formula	symmetry	case	experimental value	method	formation energy from the elements [eV atom⁻¹]
calcium nickel phosphide CaNi3P2	C2/m, #12	-	-	r2SCAN	-0.82
platinum telluride Pt3Te8	R-3, #148	-	-	r2SCAN	-0.25
Ag1 As1 Se2	P-1, #2	spin-unpolarized	Ag1 As1 Se2 (phase not stated): formation enthalpy = -54.4 kJ/mol (298 K, EMF)	r2SCANh	-0.09
Ag1 Cu1 Ga1 In1 Te4	I-4, #82	-	-	r2SCAN	-0.35
B2 Ir5 Sc2 Si1	P4/mbm, #127	-	-	r2SCAN	-0.93
manganese iron gallium hydride Mn2Fe4Ga2H	P4/mmm, #123	-	-	r2SCAN	-0.14
yttrium zinc silicide Y2ZnSi3	Imm2, #44	-	-	r2SCAN	-0.72
silver gallium titanium oxide Ag8Ga7TiO16	R-3m, #166	-	-	HSE06	-1.36
wurtz-stannite Ag2CdGeS4	-	-	-	r2SCAN	-0.45
O15 S1 Zn16	Cm, #8	-	-	B3LYP	-1.60
Cu2 Ge1 Hg1 S2 Te2	C2, #5	-	-	r2SCAN	-0.24
hafnium cobalt silicide Hf6Co16Si7	Fm-3m, #225	-	-	r2SCAN	-0.61